First-principles data

3C-SiC, Mo substitutional on C, q = +2, Mo relaxed off-site, no electron–phonon scattering, defect density 1e20 cm⁻³ | PBEsol (partly with r2SCAN force constants) + T-matrix and Boltzmann transport (remark: the same calculation in r2SCAN missed its lab check on dopants that give free carriers; the defect's scattering is probably a little low; may not be converged in the phonon mesh; from a small supercell, whose images affect the defect strongly) | relative reduction in κph (300 K): 70 % | defect contribution to the thermal resistivity at 300 K: 4.8 m K/kW